At the transition-state theory on r2SCAN+rVV10 level, the reaction HfCp(NMe2)3 → C11H22HfN3* + H* (by C-H scission; HfCp(NMe2)3 = (cyclopentadienyl)tris(dimethylamido)hafnium) at a full inhibitor layer of thiophene (bound by thiophene → C4H3S* + ½ H2; 4.7 per nm²) on pristine Cu(111) (1.48 nm² cell, gas at 10 Pa) (remark: not checked against measurements; with estimated vibrations) shows an Arrhenius parameter Ea for the rate constant from the adsorbed state at 250 °C of 1.91 eV, a log10 of the forward prefactor in s⁻¹ at 250 °C, with the adsorbed state as the initial state of 12.7, a lg(k/s⁻¹) for the reaction starting from the adsorbed state, 250 °C of -5.6 and a log10 of the reactive sticking coefficient at 250 °C of -19.1.

According to r2SCAN+rVV10, the reaction N-H* + MoF6 → N-MoF5* + HF on TiN(111) with NH adsorbed at full coverage in the would-be N positions of the next layer (0.93 nm² cell) (remark: this method missed its lab check on barriers; crowded by its periodic images; the adsorbed molecule is an ion) has an activation energy Ea referenced to the adsorbed state of 1.65 eV.

According to optB88-vdW//r2SCAN+rVV10, tricarbonyl(2,3-dimethylbutadiene)ruthenium adsorbed on β-Si₃N₄(0001) (surface coverage per nm²: 6.0 Cl, 6.0 NH) (1.50 nm² cell) (remark: not checked against measurements) has a molecular adsorption energy, E(surface + molecule) − E(surface) − E(molecule) of -0.61 eV.

At the transition-state theory on r2SCAN+rVV10 level, the reaction [C5H14NSi]* + Si(OH)(OtBu)3 → OH* + [C5H14NSi]Si(OtBu)3* (Si(OH)(OtBu)3 = tris(tert-butoxy)(hydroxy)silane) at a full inhibitor layer of (dimethylamino)trimethylsilane (bound by SiMe3(NMe2) → SiC5H14N* + ½ H2; 2.0 per nm²), less one molecule per cell, on pristine W(110) (1.48 nm² cell, gas at 10 Pa) (remark: not checked against measurements; from a constrained structure, not a true saddle; with estimated vibrations) shows a log10 of the forward prefactor in s⁻¹ at 250 °C, with the adsorbed state as the initial state of 11.5 and a lg(k/s⁻¹) for the reaction starting from the adsorbed state, 250 °C of -23.4.

According to transition-state theory on rev-vdW-DF2//r2SCAN+rVV10, the reaction Ru(dmbd)(CO)2* + H2 → Ru(dmbd)(CO)(H2)* + CO on amorphous MoO3 with 4.1 OH per nm² (a model of molybdenum's native oxide), carrying the product of Ru(dmbd)(CO)3 → Ru(dmbd)(CO)2* + CO (1.46 nm² cell, gas at 10 Pa) (remark: not checked against measurements; from a constrained structure, not a true saddle; its electronic state is in doubt; one patch of a glass that a learned potential made; the precursor's own reaction is doubtful; with estimated vibrations) has a log10 of net reaction events per site per second at 150 °C, disregarding competing reactions of -13.6, a log10 of net reaction events per site per second at 250 °C, disregarding competing reactions of -10.3, a log10 of net reaction events per site per second at 350 °C, disregarding competing reactions of -8.0 and a log10 of net reaction events per site per second at 450 °C, disregarding competing reactions of -6.3.

According to HSE06-D3(BJ)//r2SCAN+rVV10, the reaction [C8H17O3P]H* + MoCl5 → [C8H17O3P]MoCl4* + HCl at a full inhibitor layer of octylphosphonic acid (bound by OctPO3H2 + OH* → PC8H18O3* + H2O; 4.1 per nm²) on amorphous SiO₂ with 4.1 OH per 100 Å² of surface (1.45 nm² cell) (remark: not checked against measurements; one patch of a glass that a learned potential made; the slab has a lower form) has a reaction energy before product desorption, relative to the separated reactants of 0.86 eV and a ΔE, separated reactants → separated products of -0.21 eV.

According to transition-state theory on HSE06-D3(BJ)//r2SCAN+rVV10, the reaction Mo(C6H6)2 → Mo(C6H6)* + C6H6 on amorphous TiO₂ with 4.1 OH per 100 Å² of surface (1.46 nm² cell, gas at 10 Pa) (remark: r2SCAN+rVV10 missed its lab check on sticking probabilities; a lower path may exist; a spin crossing wasn't calculated; an electron probably moves on adsorption; one patch of a glass that a learned potential made; the adsorbed molecule is an ion; the saddle covers only part of the step; the saddle may be that of another motion) has an Arrhenius parameter Ea for the rate constant from the adsorbed state at 250 °C of 0.87 eV and a lg(k/s⁻¹) for the reaction starting from the adsorbed state, 250 °C of 4.7.

According to r2SCAN+rVV10, the reaction aniline → NHPh* + H* (by N-H scission, with the H going to the surface's N) on bare TaN(100) (cubic, distorted) (1.54 nm² cell) (remark: a structure isn't fully relaxed; the ideal slab's distortion is peculiar to this cell) has a Bader charge of the reacting Ta atom at the transition state of 1.89 e and a Bader charge of the reacting H atom at the transition state of 0.49 e.

According to transition-state theory on optB88-vdW//r2SCAN+rVV10, the reaction [C6H6N]* + MoO2Cl2 → Cl* + [C6H6N]MoO2Cl at a full inhibitor layer of aniline (bound by aniline + OH* → C6H6N* + H2O; 3.3 per nm²) on hydroxylated hexagonal La2O3(0001), with 10.0 OH per nm² (1.20 nm² cell, gas at 10 Pa) (remark: not checked against measurements; from a constrained structure, not a true saddle; other bonds change too; the constraint may raise the top; the separated products may be too high; the slab has a lower form; the surface has many forms, and lower ones may exist; with estimated vibrations) has a log10 of net reaction events per site per second at 250 °C, disregarding competing reactions of 0.7, a log10 of net reaction events per site per second at 400 °C, disregarding competing reactions of 0.3 and a log10 of net reaction events per site per second at 550 °C, disregarding competing reactions of 0.0.

According to rev-vdW-DF2//r2SCAN+rVV10, the reaction Si-H* + RuO4 → Si-(RuO4·H)* on silicon (100)-(2×1) surface in which every dimer carries one OH group and one hydrogen atom (OH always on the same side of the row) (1.18 nm² cell) (remark: not checked against measurements; a structure isn't fully relaxed; its electronic state is in doubt; other bonds change too) has a reaction energy before product desorption, relative to the separated reactants of -2.81 eV.

According to rev-vdW-DF2//r2SCAN+rVV10, the reaction [C4H9O3P]H* + MoO2Cl2 → [C4H9O3P]MoO2Cl* + HCl at a full inhibitor layer of butylphosphonic acid (bound by BuPO3H2 → PC4H10O3* + ½ H2; 4.8 per nm²) on bare Pt(111) (1.67 nm² cell) (remark: not checked against measurements) has an apparent activation energy relative to the separated reactants of 0.34 eV and an activation energy Ea referenced to the adsorbed state of 0.90 eV.

At the r2SCAN+rVV10 level, HfCl4 adsorbed on a full inhibitor layer of 1,2-ethanedithiol (bound by ethanedithiol + OH* → C2H5S2* + H2O; 3.3 per nm²) on amorphous HfO₂ with 6.7 OH per 100 Å² of surface (1.19 nm² cell) (remark: not checked against measurements; one patch of a glass that a learned potential made) shows a molecular adsorption energy, E(surface + molecule) − E(surface) − E(molecule) of -1.14 eV.